{"compound": "Zr3TiO8", "space_group": "I-42m", "method": "DFT (r2SCAN)", "computed smallest direct gap [eV]": 4.120}